Computed values

Compound  Symmetry  Case  Theory  Remark  Result
Ga₄AlBN₆  No. 146  uniaxial strain ε = -1% along [0001]  PBEsol  without LO-TO splitting  top optical phonon 792 cm⁻¹
CdSn₂O₅  No. 63  -  r²SCAN  doubtful  hole mass (harmonic mean over directions) 1.282 m_e